Task: estimate the r2SCAN on HSE06 geometries result for Cr substituting for Ga (CrGa) in gallium arsenide (GaAs) (charge 0, spin 3/2, about C3v symmetry, nucleus: As with 3 Ga at 2.44 to 2.47 Å and 1 Cr at 2.46 Å, 2.46 Å from the atom with the most spin, mean of 3 alike) (remark: the isotropic part lacks core polarization; in a test radical the isotropic part was over 25% off the all-electron value).
Answer: isotropic ⁷⁵As hyperfine coupling a -39.7 MHz and axial ⁷⁵As hyperfine coupling b (A∥ = a + 2b) -14.1 MHz